PBEsol run on MoSi2Ti3 (space group Fmm2), under uniaxial strain of +1% in the [010] direction (remark: without LO-TO splitting) finished: top optical phonon = 467 cm⁻¹
HSE06 run on Au3Bi2In (space group I4/mmm) (remark: without LO-TO splitting) finished: top optical phonon = 124 cm⁻¹